Computed values

LAK gives Au5Cu (P4/mmm) an average DOS within approximately ±0.2 eV of the Fermi level of 0.254 states/eV per atom.
vdW-DF-cx predicts that AlIrLi2O4 (P2/m) (-1% isotropic strain within the (100) plane) has a theoretical band-gap energy of 1.32 eV.
PET-MAD-S 1.6 (machine-learned potential) predicts that NbMo2Pt (Ama2) has a lowest optical phonon frequency at Γ (imaginary shown as negative) of 68.55 cm^-1.
DSH gives Sr2Sc2Si2PN5 (P1) a theoretical band-gap energy of 3.72 eV.
r2SCAN predicts that AlAuBaGe2 (I4mm) has a theoretical band-gap energy of 0.00 eV.
PBEsol gives CoNiRuW (Pmmm) a K_0 of 301 GPa.
r2SCAN predicts that LuP2Ti2Zr (I4mm) (-0.75% isotropic strain within the (001) plane) has a lowest optical phonon frequency at Γ (imaginary shown as negative) of 131.0 cm^-1.
optB86b-vdW predicts that rock-salt cadmium selenide (+1% isotropic strain within the (001) plane) (remark: without LO-TO splitting) has a highest optical phonon frequency at Γ of 109 cm^-1. Measurements on unstrained CdSe (phase not stated) find a zone-centre TO phonon of 20.9 meV (mode labelled Gamma15).
PBEsol+D3(BJ) predicts that Cd2MgS6Zn3 (P3m1) has a volume of 21.4 Å3/atom.
r2SCAN gives AlCZr2 MAX phase a room-temperature resistivity of 22.7 micro-ohm cm.
DD-RSH-CAM gives CdMgSe2Te4Zn4 (C222) ([100]–[010] shear strain: +1.2%) a theoretical band-gap energy of 2.40 eV.
HSE06 predicts that κ-AlCCo3 has an average DOS within approximately ±0.2 eV of the Fermi level of 0.211 states/eV per atom.